DFT results

Formula  Space group  Case  Functional  Remark  Result
In5Y4Sr(110) slab  P4/mmm  10.6 Å film  rev-vdW-DF2  -  calculated bandgap energy 0.00 eV
CrBr2(001) slab  P42/mnm  7.5 Å film  HISS  -  ionisation energy 7.19 eV
VW2Se6  Cm  -  PET-OMat-S (machine-learned potential)  doubtful: it includes the strain energy of another functional's geometry  ΔH_f -0.60 eV per atom
InPdTi  P-62m  -  LDA  -  average volume per atom 16.5 Å^3/atom
SrLaAg10  Pmmm  Au substituting for Ag (site 2 of 5), 1 in 20  r²SCAN  -  substitution energy -0.51 eV
Ni2PdPtFe6(110) slab  P4mm  5.6 Å film  GGA-PBEsol  -  net magnetization 1.92 μB per atom
Sn3Ge2Si7  P3m1  Pb_Sn center (site 3 of 3), 1 in 9  SCAN+rVV10  doubtful: it includes the strain energy of another functional's geometry  substitution energy 0.59 eV
Zn4Sc5La  P4/mmm  -  r²SCAN  -  average volume per atom 20.9 Å^3/atom